1. SiO<sub>2</sub>(101) (α-cristobalite, single SiOH: 4.9 nm⁻²), Cl atom (in Cl4Ta; bonded to Ta; accepting an H bond from O; one of 3 alike) of the adsorbed product of the step O-H* + TaCl5 → O-TaCl4* + HCl, surface concentration Γ = 0.61 nm⁻²: HSE06 ΔSCF on r2SCAN+rVV10 geometries (remark: its lab check passed, but had no case like this; the product may have lower forms) chlorine 2p3/2 ionisation energy referred to the adsorbate-free surface's vacuum level after calibration against a single measured line 204.79 eV
2. pristine (001) facet of m-HfO<sub>2</sub>, Cl atom (in Cl3Ti; bonded to Ti, and to 2 Hf of the surface) of reacted TiCl4 (split into Cl3Ti (on Hf and O) and Cl (on Hf)), surface concentration Γ = 0.95 nm⁻²: HSE06 ΔSCF on r2SCAN+rVV10 geometries (remark: its lab check passed, but had no case like this; the surface is metastable, as it has a lower form; other products may be lower) chlorine 2p3/2 ionisation energy referred to the adsorbate-free surface's vacuum level after calibration against a single measured line 205.56 eV
3. Si(100)(2×1) with 0.5 ML OH and 0.5 ML H paired on each dimer, with OH confined to one side of the row, Cl atom (bonded to Mo; one of 2 alike) of intact adsorbed MoO2Cl2, surface concentration Γ = 0.85 nm⁻²: HSE06 ΔSCF on r2SCAN+rVV10 geometries (remark: its lab check passed, but had no case like this; at best metastable, as a reacted form is lower; less sure, as electrons probably drifted into a level that the hole pulls down) chlorine 2p3/2 ionisation energy referred to the adsorbate-free surface's vacuum level after calibration against a single measured line 203.81 eV
4. pristine (010) facet of Pnma NiSi (smallest lattice constant b), Cl atom (bonded to Ta, and to Ni of the surface; Cl-Ta 2.39 Å, Cl-surface Ni 2.26 Å) of intact adsorbed TaCl5, surface concentration Γ = 0.89 nm⁻²: PBEsol ΔSCF on r2SCAN+rVV10 geometries (remark: its lab check passed, but had no case like this; the thin slab distorts; the surface is metastable, as it has a lower form; at best metastable, as a reacted form is lower) chlorine 2p3/2 electron binding energy below the Fermi level after calibration against a single experimental peak 199.16 eV
5. clean α-Al<sub>2</sub>O<sub>3</sub>(0001), Cl atom (in Cl4Nb; bonded to Nb, and to Al of the surface; one of 2 alike) of reacted NbCl5 (split into Cl4Nb (on Al and O) and Cl (on Al)), surface concentration Γ = 0.73 nm⁻²: r2SCAN ΔSCF on r2SCAN+rVV10 geometries (remark: its lab check passed, but had no case like this; other products may be lower) chlorine 2p3/2 ionisation energy referred to the adsorbate-free surface's vacuum level after calibration against a single measured line 204.49 eV
6. pristine Ir(111), Cl atom (bonded to 3 Ir of the surface) of reacted WCl6 (split into Cl5W (on Ir) and Cl (on Ir)), surface concentration Γ = 0.98 nm⁻²: RPBE ΔSCF on r2SCAN+rVV10 geometries (remark: its lab check passed, but had no case like this; other products may be lower) chlorine 2p3/2 electron binding energy below the Fermi level after calibration against a single experimental peak 198.73 eV
7. pristine Ru(0001), Cl atom (in Cl2Si; bonded to Si, and to Ru of the surface) of reacted Si2Cl6 (split into ClSi (on Ru), 3 × Cl (on Ru) and Cl2Si (on Ru)), surface concentration Γ = 0.99 nm⁻²: r2SCAN ΔSCF on r2SCAN+rVV10 geometries (remark: its lab check passed, but had no case like this; other products may be lower) chlorine 2p3/2 electron binding energy below the Fermi level after calibration against a single experimental peak 199.06 eV
8. Mo(110), with half a layer of O in threefold hollows (2×1), Cl atom (in Cl3MoO; bonded to Mo, and to Mo of the surface; one of 2 alike) of reacted MoOCl4 (split into Cl3MoO (on Mo and O) and Cl (on Mo)), coverage 0.89 per nm²: RPBE ΔSCF on r2SCAN+rVV10 geometries (remark: its lab check passed, but had no case like this; other products may be lower) chlorine 2p3/2 electron binding energy below the Fermi level after calibration against a single experimental peak 198.65 eV
9. bare NiAl(110), Cl atom (in Cl3MoO; bonded to Mo, and to Al of the surface; Cl-Mo 2.42 Å, Cl-surface Al 2.39 Å; one of 2 alike) of reacted MoOCl4 (split into Cl3MoO (on Al and Ni) and Cl (on Al and Ni)), coverage 1.08 per nm²: r2SCAN ΔSCF on r2SCAN+rVV10 geometries (remark: its lab check passed, but had no case like this; other products may be lower) chlorine 2p3/2 electron binding energy below the Fermi level after calibration against a single experimental peak 198.93 eV
10. pristine Co(0001), Cl atom (in Cl2MoO; bonded to Mo) of reacted MoOCl4 (split into Cl2MoO (on Co) and 2 × Cl (on Co)), surface concentration Γ = 1.19 nm⁻²: RPBE ΔSCF on r2SCAN+rVV10 geometries (remark: its lab check passed, but had no case like this; other products may be lower) chlorine 2p3/2 electron binding energy below the Fermi level after calibration against a single experimental peak 198.24 eV
11. a-InGaZnO<sub>4</sub> (6.9 OH/nm²), Cl atom (bonded to Ga) of intact adsorbed GaCl3, surface concentration Γ = 0.86 nm⁻²: r2SCAN ΔSCF on r2SCAN+rVV10 geometries (remark: its lab check passed, but had no case like this; one small patch, and a learned potential made the glass; the surface is metastable, as it has a lower form; at best metastable, as a reacted form is lower) chlorine 2p3/2 ionisation energy referred to the adsorbate-free surface's vacuum level after calibration against a single measured line 204.16 eV